crystal	space group	system	theory	remark	surface energy [J/m²]
CdHgZnSe3 (cadmium mercury zinc selenide)	Cm, monoclinic	(010)-oriented surface, 4.2 Å film	PBEsol	-	0.25
CaMgLa2 intermetallic	P4mm, tetragonal	(110)-oriented surface, 10.4 Å film	r2SCAN+SOC	doubtful: it includes the strain energy of another functional's geometry	0.67
Mg5Sb (magnesium antimonide)	Cmmm, orthorhombic	(100)-oriented surface, 11.1 Å film	MACE-MPA-0 (machine-learned potential)	-	0.54
NaPSe3(100) slab	P-1, triclinic	17.6 Å film	HSE06	-	0.09
Au2PdSn	I-4m2	(100) surface, 8.2 Å film	PBEsol	-	1.08
Na2CrO4 (sodium chromium oxide)	I-42m, tetragonal	(100)-oriented surface, 8.3 Å film	r2SCAN+rVV10	-	0.40
SiN2	Pa-3	(110) surface, 7.9 Å film	non-SCC DFTB (tight binding)	doubtful: the cell isn't fully relaxed	-0.58
Lu2O3 (lutetium oxide)	R-3c, rhombohedral	(0001)-oriented surface, 9.8 Å film	MACE-MPA-0 (machine-learned potential)	-	1.50